formula  symmetry  case  method  remark  result
ReSe4Ti  Cmmm  -  rMS-RPBEl  -  atomic volume 21.7 A^3/atom
Ni4TaV  Pmmn  -  r2SCAN  -  atomic volume 12.1 A^3/atom
Br6CaCs2Pb  Fm-3m  -  PBEsol  -  formation energy from the elements -1.75 eV per atom
C6H22Br4N2Sn  P-1  4 GPa  RS-DDH  -  computed electronic band gap 6.45 eV
MgGa6Al  P4/mmm  at 2.5 GPa  r2SCAN  -  electronic density of states near the Fermi level (within about 0.2 eV) 0.342 states/eV per atom
CoGa4Pd3Sr2  P-4m2  -  mBEEF  -  net magnetization 0.16 Bohr magnetons per atom
AlFeLa2Se6  Fm-3m  -  HSE06  doubtful: the run may have ended in a false, metastable or unconverged electronic or spin state  net magnetization 0.50 Bohr magnetons per atom
Mn3Pt  Pm-3m  up-up-down spin configuration  r2SCAN  doubtful  energy relative to the solution from a ferromagnetic initial guess -177.7 meV per Mn atom